Calculated properties

Y3MgCu2 [P4/mmm, tetragonal] by DFT-r2SCAN -> real part ε_1 of the complex permittivity for 633 nm light -4.8, Im(ε) at 633 nm 11